Computed values

manganese diffusing along a symmetric Σ3 (112)[11̄0] tilt grain boundary in BCC molybdenum | RPBE (remark: the same calculation in r2SCAN missed its lab check) | migration barrier of the pair of substitutional Mn and a vacancy on Mo sites (along [1-10]) 1.23 eV | migration barrier of the pair of substitutional Mn and a vacancy on Mo sites (along [11-1]) 1.21 eV | migration barrier of the Mn interstitial or interstitialcy (along [1-10]) 1.03 eV | migration barrier of the Mn interstitial or interstitialcy (along [11-1]) 1.21 eV